Calculated properties

[r2SCAN+rVV10] C39H31NO4S (P1): absolute value of eQV_zz/h at the sulfur nucleus = 7.60 MHz, max. NQR freq. (S) = 3.80 MHz
[r2SCAN+rVV10 shifted to the HSE06 gap] LuRb3P2 (Ibam, orthorhombic): n∞ = 2.28, high-frequency dielectric constant ε∞ = 5.20, refractive index n (λ = 589 nm) = 2.63, long-wavelength birefringence = 0.079, double refraction for 589 nm light = 0.110, direct absorption edge (α = 1 μm⁻¹) = 2.33 eV
[r²SCAN] Al5Sc4Sr (P4/mmm, tetragonal): Sr 4d projected DOS at the Fermi level (states/eV per Sr atom) = 0.40, Sc 3d projected DOS at the Fermi level (states/eV per Sc atom) = 0.61, Al 3p projected DOS at the Fermi level (states/eV per Al atom) = 0.16
[r²SCAN] W2B3 (Imm2, orthorhombic): bulk modulus K = 342 GPa
[r²SCAN] Ba2RhSbO6 (Fm-3m): bulk modulus divided by modulus of rigidity = 1.62, longitudinal sound velocity vL = 6.26 km/s, shear wave velocity = 3.65 km/s, mean sound speed = 4.04 km/s, Debye temperature (ΘD) = 507 K, minimum lattice contribution to the thermal conductivity = 1.3 W/m-K
[r²SCAN] YTiRu2 (P4/mmm): plasma frequency ωp = 5.62 eV, square root of the mean-square Fermi velocity = 7.09 ×10⁵ m/s, product of electrical resistivity ρ and carrier mean free path λ = 11.5 ×10⁻¹⁶ Ω m², lowest Drude plasma frequency = 5.46 eV, highest plasma frequency ωp in any direction = 5.69 eV, ρ0λ along the best axis = 11.2 ×10⁻¹⁶ Ω m²
[HSE] ScCdKCl6 (P-31c, trigonal): calculated minimum vertical gap between the valence and conduction bands = 5.28 eV, calculated Eg^SOC = 5.25 eV
[r2SCAN+rVV10] C12H16N2O4 (P2_1/c, monoclinic): nitrogen electric field gradient (Vzz) = -6.71 ×10²¹ V/m², EFG asymmetry (N) = 0.35, absolute value of eQV_zz/h at the nitrogen nucleus = 3.32 MHz, max. NQR freq. (N) = 2.78 MHz
[r²SCAN] SnZnSi2O6 (C2/c, monoclinic): elastic stiffness C44 = 44.2 GPa, elastic stiffness C55 = 61.6 GPa, elastic stiffness C66 = 46.4 GPa, elastic stiffness C15 = 26.4 GPa, elastic stiffness C25 = 6.8 GPa, elastic stiffness C35 = 24.8 GPa
[r²SCAN] YLa4S5 (I4/m, tetragonal): average partial charge on lanthanum by Bader partitioning = 1.55 e, average partial charge on yttrium by Bader partitioning = 1.81 e, average partial charge on sulfur by Bader partitioning = -1.61 e
[r²SCAN] TiSb (Cmcm, orthorhombic), 121Sb Mössbauer spectrum: average isomer shift relative to InSb = 0.80 mm/s
[r2SCAN shifted to the HSE06 gap] Ce2AcNpO8 (Pmmm): refractive index na at 589 nm = 2.27, nb(589 nm) = 2.39, index of refraction for c-polarized light (589 nm) = 2.48